Simulation summary

Crystal & System & Method & Remark & Result \\
\hline
a free-standing (011) film of 8 cation layers cut from polar orthorhombic (Pca21) Hf0.5Zr0.5O2 & polar axis c, Hf and Zr in alternate planes, with 4 H2O taken up on each face and 1 × (H⁺ taken off on the positive face and H⁺ added on the negative face) per 37 Å² cell & r²SCAN+rVV10 & not checked against measurements; some molecules are loosely bound and turn easily; sensitive to the arrangement of H & electron potential energy in vacuum outside the positive polar surface minus that outside the negative one 1.26 eV \\
freestanding ZrO₂ membrane with (111) faces and 8 cation layers, derived from the polar oIII polymorph (Pca2_1) & polarization along c, per 46 Å² cell: 4 H₂O on each side, 1 H⁺ removed from the positive side and added to the negative side & PBEsol on r²SCAN+rVV10 geometries & not checked against measurements; some molecules are loosely bound and turn easily; sensitive to the arrangement of H & electron potential energy in vacuum outside the positive polar surface minus that outside the negative one 0.92 eV \\
freestanding HfO₂ membrane with (111) faces and 5 cation layers, derived from the polar oIII polymorph (Pca2_1) & polar axis c, in-plane lattice relaxed, with areas as cut, with 1 × (OH⁻ added on the positive face and H⁺ added on the negative face) per 45 Å² cell & r²SCAN+rVV10 & not checked against measurements; sensitive to the arrangement of H & electron potential energy in vacuum outside the positive polar surface minus that outside the negative one 0.04 eV; Δ(E_vac − E_VBM) relative to the bare film (bulk VBM, mean of the two faces) -0.77 eV \\